{"compound": "Mg2TeSe", "space_group": "Cm", "system": "F on Se's site, site 2a at 0.93 0 0.29", "method": "r²SCAN+rVV10 with HSE06 band edges", "number of unpaired spins in charge state +1": 0.00, "number of unpaired spins in charge state 0": 1, "number of unpaired spins in charge state -1": 0.00}
{"compound": "CoSn1.5Zr0.5", "space_group": "I4/mcm, no. 140", "system": "random alloy", "method": "r2SCAN", "atomic volume [A^3/atom]": 18.2}
{"compound": "pyrochlore Lu2V2O7", "method": "r2SCAN", "calculated full band gap of the gapped spin channel [eV]": 2.55}
{"compound": "C13H11ClCuN3", "space_group": "Cmc21, no. 36", "system": "hydrogen vacancy, Wyckoff position 8b (0.1, 0.19, 0.55), chemical potentials fixed by the host's decomposition products", "method": "r²SCAN+rVV10 with HSE06 band edges", "remark": "further charges may be stable", "defect formation enthalpy with the Fermi energy at midgap [eV]": 2.00}
{"compound": "C8HN4O2Rb", "space_group": "P21/c", "system": "(100) surface, ending in OH over RbCN2", "method": "r²SCAN+rVV10", "directionally averaged tensile surface stress [N/m]": 0.1}
{"compound": "Sr2GaSiP", "space_group": "P21/m, no. 11", "system": "substitutional nitrogen on the silicon site", "method": "r²SCAN+rVV10 with HSE06 band edges", "E(+/0) - E_VBM [eV]": 0.29, "E_CBM - E(+/0) [eV]": 0.15, "E(0/-) - E_VBM [eV]": 0.29, "E_CBM - E(0/-) [eV]": 0.15}
{"compound": "HgCdSeS", "space_group": "R3m, no. 160", "system": "substitutional lithium on the cadmium site, under the most favorable growth conditions for the defect", "method": "r²SCAN+rVV10 with HSE06 band edges", "formation energy E_f of the defect with charge 0 for a Fermi level at the top of the valence band [eV]": 0.63, "formation energy E_f of the defect with charge -1 for a Fermi level at the top of the valence band [eV]": 0.66}
{"compound": "Zr2CO", "space_group": "R-3m, no. 166", "system": "(10-11) surface plane, a half-occupied layer of O termination above Zr", "method": "r2SCAN", "work function Φ [eV]": 3.05}
{"compound": "ZnBeSe2", "space_group": "Pmc21, no. 26", "system": "(100) surface plane, ZnSe termination above BeSe, from the bulk band edges", "method": "r2SCAN", "CBM depth below vacuum [eV]": 2.76}
{"compound": "ordered Mg0.2Cd0.8Te", "space_group": "R3m, no. 160", "system": "substitutional fluorine on the tellurium site, Wyckoff position 3a at (0, 0, 0.35), chemical potentials most favourable to the defect", "method": "r²SCAN+rVV10 with HSE06 band edges", "defect formation enthalpy with the Fermi energy at midgap [eV]": 1.83}
{"compound": "InGeO3", "space_group": "P-31m, no. 162", "system": "substitutional nitrogen on the oxygen site", "method": "HSE06", "E(0/-) - E_VBM [eV]": 1.78, "E_CBM - E(0/-) [eV]": 0.96}
{"compound": "Ba2MnV2O8(OH)", "space_group": "P21/m", "system": "(001) surface, ending in 2 O over Ba", "method": "r²SCAN+U", "directionally averaged tensile surface stress [N/m]": 0.7}
{"compound": "K2ThSeS2", "space_group": "C2/m, no. 12", "system": "substitutional nitrogen on the sulfur site", "method": "HSE06", "E(2+/+) - E_VBM [eV]": 0.67, "E_CBM - E(2+/+) [eV]": 2.99, "E(+/-) - E_VBM [eV]": 1.38, "E_CBM - E(+/-) [eV]": 2.28}
{"compound": "Cu2Al2Te3S", "space_group": "C2, no. 5", "system": "(001) surface plane, Cu termination above Te, from the bulk band edges", "method": "HSE06", "E_vac − E_VBM [eV]": 5.41}
{"compound": "chalcopyrite AgInS2", "space_group": "I-42d", "system": "Ag migration by the interstitial mechanism, charge: 1, path: the easiest", "method": "HSE06 on a learned potential's paths", "diffusion barrier [eV]": 0.13}
{"compound": "HfRuGe", "space_group": "P-62m, no. 189", "system": "(0001) surface plane, Hf3Ge termination above Ru3Ge2 and, on the other side, Ru3Ge2 termination above Hf3Ge", "method": "r2SCAN", "averaged surface energy E_surf [J/m^2]": 2.45, "mean direction-averaged surface stress (tensile positive) [N/m]": 1.8}